Calculated properties

Q: What does r2SCAN give for NaSnBi (#186) (in the NaSnSb lattice)?
A: The nearest-neighbor distance averaged over all atoms is 3.054 Å and the average distance from the Bi site to its 3 nearest neighbors is 2.939 Å.

Q: What does TPSSh give for RbPtO6I (P312)?
A: The calculated minimum vertical band gap is 3.188 eV.

Task: estimate the PET-OMat-S (machine-learned potential) result for VWMoPd (#129).
Answer: cell volume per atom 15.2 Å³ per atom

Task: estimate the HSE12 result for Cs2AgAuS2 (#187).
Answer: cell volume per atom 29.4 Å³ per atom

Q: What does optB88-vdW give for Au3In4Sn (#99)?
A: The cell volume per atom is 23.7 Å³ per atom.

Q: What does rev-vdW-DF2 give for Zn2CrS4 (Ama2)?
A: The D_calc is 3.438 g/cc, the nearest-neighbor distance averaged over all atoms is 2.238 Å, the length of lattice vector a is 7.809 Å, the cell parameter along the b axis is 7.776 Å and the lattice parameter c is 9.894 Å.

Task: estimate the PET-MAD-S 1.6 (machine-learned potential) result for Mo6SnGa (P4/mmm).
Answer: frequency of the lowest Γ-point optical mode (negative values denote imaginary frequencies) 66.36 1/cm

Q: What does MACE-MPA-0 (machine-learned potential) give for La3Fe2Ge4 (#12) (strained +3.6% in shear between [100] and [010])?
A: The strain energy is 4.084 meV per atom and the σ_shear is 1.662 GPa.

Task: estimate the EAM (force field) result for CoNiAl6 (#160) (remark: without LO-TO splitting).
Answer: maximum zone-center phonon frequency (no LO-TO splitting) 302 1/cm

Q: What does HSE12 give for Ti3Pd4Si4 (#71)?
A: The calculated Eg is 0.00 eV.

Task: estimate the optB86b-vdW result for WTiCrC3 (#187) (P-6m2 ordering, 14% unlike pairs).
Answer: magnetic moment 0.09 μB per atom

Task: estimate the LDA result for hcp Ta (P63/mmc) (remark: without LO-TO splitting).
Answer: maximum zone-center phonon frequency (no LO-TO splitting) 193 1/cm

Q: What does HSE06 give for Ga7P2As4Sb (#160)?
A: The calculated minimum vertical band gap is 0.514 eV.

Task: estimate the PBEsol result for TiV2MoO6 (#146).
Answer: cell volume per atom 9.9 Å³ per atom

Q: What does MACE-MPA-0 (machine-learned potential) give for Al4Ni3Ag (P-4m2)?
A: The single-crystal elastic constant C44 is 68.65 GPa and the Poisson's ratio νH in the Hill approximation is 0.332.

Task: estimate the MACE-MPA-0 (machine-learned potential) result for Y2CoIr2Au (#12).
Answer: frequency of the lowest Γ-point optical mode (negative values denote imaginary frequencies) 54.78 1/cm

Task: estimate the r²SCAN+rVV10 result for HgGaBr4 (#2).
Answer: cell volume per atom 30.8 Å³ per atom

Q: What does SevenNet-l3i5 (machine-learned potential) give for Cu4HfGeO8 (#12) (remark: without LO-TO splitting)?
A: The maximum zone-center phonon frequency (no LO-TO splitting) is 651 1/cm.

Task: estimate the rMS-RPBEl result for C14H14Br2N2OZn (#2) (remark: doubtful: it includes the strain energy of another functional's geometry).
Answer: formation energy from the elements -0.16 eV per atom

Q: What does rMS-RPBEl give for AgAl2S4 (#111)?
A: The electronic DOS in a window of about ±0.2 eV centered on the Fermi energy is 0.655 states/eV per atom.

Task: estimate the LDA result for Al3NO7 (#160) (remark: doubtful).
Answer: directionally averaged hole effective mass (harmonic mean) 3.102 m_e

Task: estimate the LDA (VWN) result for Ta2CrFeRu2 (C2/m).
Answer: electronic DOS in a window of about ±0.2 eV centered on the Fermi energy 1.112 states/eV per atom, spin polarization ratio near the Fermi energy -12.70 % and largest local magnetic moment (spin contribution) 1.292 μ_B

Task: estimate the r²SCAN+D3(BJ) result for Pt5S8Se2 (#164) (P = 1.5 GPa).
Answer: cell volume per atom 18.1 Å³ per atom

Task: estimate the LDA result for FeCo9Pd2 (#156).
Answer: magnetic moment 1.44 μB per atom

Q: What does r2SCAN give for Hf3Cr2In3 (#71) (alternating spin-up and spin-down (010) planes)?
A: The magnetic moment is 0.00 μB per atom.

Q: What does r2SCAN give for CrRuP (#62) (P = 5 GPa)?
A: The length of lattice vector a is 6.105 Å, the cell parameter along the b axis is 3.743 Å, the lattice parameter c is 6.850 Å, the D_calc is 7.810 g/cc, the nearest-neighbor distance averaged over all atoms is 2.354 Å and the shortest bond length from P to its first coordination sphere is 2.272 Å.

Q: What does PET-OMat-S (machine-learned potential) give for Co4PdAl5 (#123)?
A: The single-crystal elastic constant C44 is 117.0 GPa, the Poisson's ratio νH in the Hill approximation is 0.276, the speed of sound (longitudinal, polycrystalline) is 6.645 km/s, the transverse sound velocity vt of the polycrystalline aggregate is 3.693 km/s and the Debye temperature from elastic wave velocities is 532.0 K.

Q: What does r²SCAN+D3(BJ) give for Mo10B4AsP (I422) (+2% uniaxial strain along [100])?
A: The cell volume per atom is 12.5 Å³ per atom.

Task: estimate the LDA result for KNbS3 (#38) (uniaxial strain ε = -2.4% along [001]).
Answer: cell volume per atom 21.8 Å³ per atom

Task: estimate the rVV10 result for C12H18Cd2Cl4N6Se2 (P-1).
Answer: compression modulus 16 GPa

Task: estimate the LDA result for Sr2RhH5 (I4mm).
Answer: cell volume per atom 12.9 Å³ per atom

Q: What does SevenNet-0 (machine-learned potential) give for Gd9ZnGa2 (Cmmm)?
A: The VRH shear modulus G is 7.71 GPa, the aggregate Young's modulus Y (VRH) is 21.79 GPa, the Poisson's ratio νH in the Hill approximation is 0.413, the speed of sound (longitudinal, polycrystalline) is 2.577 km/s, the transverse sound velocity vt of the polycrystalline aggregate is 0.992 km/s and the Debye temperature from elastic wave velocities is 109.5 K.